Computed values

Within r²SCAN, S migration by the interstitial mechanism in TiSi2 in Cmcm (on the way S takes a site of Si and pushes that atom out, at the highest saddle for diffusion in three dimensions, S next to 5 Si and 2 Ti, host Si displaced off the lattice sites) is found to have a nearest S–Si separation of 2.04 Å, a nearest S–Ti separation of 2.37 Å, a distance from S to the nearest ideal Si lattice site (vacant) of 1.30 Å and a S jump distance of 1.95 Å.